| Crystal | Space group | System | Theory | Mean separation of the defect's nitrogen atom from 3 neighbouring molybdenum atoms [Å] | net integrated spin magnetization [μ_B] |
|---|---|---|---|---|---|
| molybdenite (MoS2) | P63/mmc, hexagonal | N–Cl defect pair (N_S–Cl_S), 2H phase, experimental lattice constants, charge state 0, C_3v symmetry | r²SCAN | 1.992 | 0 |